[SCAN+rVV10] RbCdBiI6 (P312): calculated energy gap = 2.88 eV
[PBEsol] tantalum zirconium nitride (Ta2ZrN3) (P6_3/mmc), using the Ta2NbN3 cell parameters: calculated energy gap = 0.00 eV
[LDA] Mg2AgAlS4 (I-42m): calculated energy gap = 2.20 eV
[HSE06] InGa2P3 (P3m1), -0.8% biaxial strain in the (0001) plane: calculated energy gap = 1.92 eV
[GW (G0W0@r2SCAN)] double perovskite Rb2NaInF6: calculated energy gap = 9.53 eV
[AM05] WPt3In2 (P4/mmm): calculated energy gap = 0.00 eV
[HSE06] RbScSe2 (R-3m): calculated energy gap = 2.33 eV
[DD-RSH-CAM] ScGa4AlP6 (P3m1): calculated energy gap = 1.84 eV